DFT results

[PBEsol on HSE06 geometries] monoclinic ZrO2 (space group P21/c), Si on Zr's site next to Si on Zr's site, charge -1, spin 1/2, about C1 symmetry, nucleus: Zr with 7 O at 2.02 to 2.29 Å, 3.26 Å from the atom with the most spin (remark: hardly checked against measurements for such a metal; this charge is never the stable one; the orbital term is left out, and may be large; the isotropic part lacks core polarization): axial hyperfine parameter b of ⁹¹Zr (defined by A∥ = a + 2b) = -3.63 MHz